- CF3CF2CH2 + H channel of gas-phase CF3CF2CH3 dissociation, parent molecule: 1,1,1,2,2-pentafluoropropane: B2GP-PLYP-D3(BJ)//ωB97X-D3(BJ) (remark: not checked against measurements) bond strength (BDE, 0 K) 4.38 eV
- amorphous oxide with a metal composition of In:Ga:Zn = 10:1:1, In atom (bonded to 6 O at 2.12 to 2.40 Å), defect-free quenched configuration #4: LAK on r2SCAN geometries (remark: such values missed their lab check, which had only other elements; a learned potential made the glass) ¹¹⁵In NMR quadrupolar coupling parameter C_Q -187 MHz
- pre-reaction complex of the gas-phase oxidative addition W(CO)5 + NH3 → WH(NH2)(CO)5, spin singlet: r2SCAN-D4//ωB97X-D3(BJ) (remark: not checked against measurements) 298 K enthalpy referenced to the isolated reactants -136.7 kJ/mol
- hydrogenated amorphous silicon carbonitride (SiCN:H) with 39% H (modelled as Si36N22C28H54), reaction Si-H + CH3OH → Si-OCH3 + H2 of one molecule with one Si-H bond, at one 1.5 Å bond picked as typical, with the attacked Si bonded to 1 H, 1 N and 2 C, and the leaving H to 1 Si: r2SCAN+rVV10 (remark: not checked against measurements; the glass is a bond-switching model) E(pre-reaction complex) − E(empty glass) − E(free molecule) -0.60 eV
- vacant O site near the amorphous SiO2/monolayer MoS2 interface, interface 1, 1.8 Å into a-SiO2, site CN = 2 (Si), εF at VBM of ML-MoS2, μ set by the O2 molecule: HISS (remark: one site in one model; not checked against measurements) ΔEf, charge state 0 5.99 eV
- underdense amorphous InGaZnO4 of density 5.24 g/cm³, O atom (bonded to 2 In and 2 Zn; 3.07 Å from the defect) at interstitial H (charge -1; as H on metal; nearest metals In at 1.7 Å, Ga at 2.7 Å, Zn at 3.0 Å, Zn at 3.3 Å and Ga at 3.5 Å): r2SCAN (remark: not checked against measurements; a learned potential made the glass; usually not the lowest form at this charge; without the cell's charged background, about 0.2 eV higher per unit of positive charge; with the core hole its sign may differ) O 1s binding energy shift in the initial-state approximation, relative to the O mean in the pristine film 0.28 eV, initial-state chemical shift of the O 1s XPS binding energy from the same atom's defect-free value -0.22 eV
- O-vacancy defect in a-In-Ga-Zn-O of metal composition In:Ga:Zn = 2:1:1 (atomic), mean over samples: r2SCAN + transition-state theory (remark: a learned potential made the glass; not checked against measurements) log10 D (cm²/s) at 100 °C, q = +2 -19.3, log10 D (cm²/s) at 200 °C, q = +2 -15.5, log10 D (cm²/s) at 300 °C, q = +2 -13.1, log10 D (cm²/s) at 400 °C, q = +2 -11.4
- (2×1)-reconstructed Si0.5Ge0.5(100) with each dimer atom capped by one H, PH3 adsorbed, lateral cell area: 1.22 nm²: r2SCAN+rVV10 (remark: one random arrangement of the alloy) difference in cell dipole moment, after minus before adsorption (positive if its positive end points outward) 0.09 e Å, adsorption-energy ZPE correction 0.04 eV, harmonic adsorption entropy at 250 °C and 1 bar -111 J/(mol K)
- face-centred cubic iridium (100) with 7.6 × 10¹⁸ hydrogen atoms per m², deposited randomly and annealed, sample-averaged (N = 2), 118 Å² surface area per cell: r2SCAN d_Ir-H (mean, added atom–substrate bonds) 1.79 angstrom
- gas-phase reaction H2O + cyclo[OSiH2OSiH2] → HOSiH2OSiH2OH, second reactant: a molecular model of a siloxane ring of two Si; surface modeled: silica: ωB97X-D3(BJ) Δ‡S at 298 K and 1 bar (singlet PES, referenced to separated reactants) -138.7 J/(mol K), zero-point energy correction to the activation enthalpy from separated reactants (singlet pathway) 4.3 kJ/mol
- a-Ga-Zn-O (cation ratio Ga:Zn = 2:1), O atom (bonded to 3 Ga; to 3 Ga and 1 Zn without the defect; 3.17 Å from the defect) at interstitial H (charge -1; as H on metal; nearest metals Zn at 1.7 Å, Zn at 1.8 Å, Zn at 1.9 Å, Ga at 3.1 Å and Ga at 3.5 Å): HSE06 on r2SCAN geometries (remark: such values missed their lab check; a learned potential made the glass; usually not the lowest form at this charge; includes a lasting rearrangement of the glass; the sign means little, as η is near 1) ¹⁷O quadrupole coupling constant (C_Q) -4.40 MHz
- bare Ta(110), etch step HCl(g) → Cl (on 3 Ta) + H (on 3 Ta) (HCl breaking its H-Cl bond), 1.23 nm² cell: r2SCAN+rVV10 change in zero-point energy from the separated reactants to the product 0.04 eV
- an isolated pair of neutral Br and W atoms, lowest electronic state found, head-on collision, by centre-of-mass energy: scalar-relativistic CCSD(T) (remark: not checked against measurements; lacks spin-orbit coupling, which matters here) minimum approach distance at an energy of 1 eV 1.866 angstrom, minimum approach distance at an energy of 3 eV 1.794 angstrom, minimum approach distance at an energy of 10 eV 1.641 angstrom, minimum approach distance at an energy of 30 eV 1.434 angstrom, minimum approach distance at an energy of 100 eV 1.167 angstrom
- gas-phase reaction Si2Cl6 + H2O → Si(SiCl3)Cl2(OH) + HCl: transition-state theory on r2SCAN-D4//PBE0-D3(BJ) (remark: not checked against measurements; the barrier from the reactants' complex may be much higher) log10(k′/s⁻¹), with k′ the pseudo-first-order rate constant at 100 Pa co-reactant and 200 °C -3.7, log10(k′/s⁻¹), with k′ the pseudo-first-order rate constant at 100 Pa co-reactant and 300 °C -2.6, log10(k′/s⁻¹), with k′ the pseudo-first-order rate constant at 100 Pa co-reactant and 400 °C -1.8
- a-TiO2 with a surface OH coverage of 4.1 per nm², reaction Ru(tmm)(CO)3 → Ru(tmm)(CO)2* + CO (Ru(tmm)(CO)3 = tricarbonyl(trimethylenemethane)ruthenium) at a full inhibitor layer of butylphosphonic acid (bound by BuPO3H2 + OH* → PC4H10O3* + H2O; 3.4 per nm²), lateral cell area: 1.46 nm²: rev-vdW-DF2//r2SCAN+rVV10 (remark: not checked against measurements; one patch of a glass that a learned potential made) apparent activation energy relative to the separated reactants 1.80 eV, activation energy Ea referenced to the adsorbed state 2.45 eV, change in transition-state energy on inhibition, inhibited minus uninhibited, most favourable site on each surface 0.75 eV, energy of the adsorbed products relative to the separated reactants 1.25 eV, ΔE_rxn (separated reactants → separated products) 1.39 eV
- the reaction CH3CH(CH3)CH3* → CH3CH(CH2)CH3* + H* on Al-terminated Al3Ta(110): optB88-vdW//rev-vdW-DF2 (remark: not checked against measurements) ΔEr (each adsorbed species calculated separately) 0.57 eV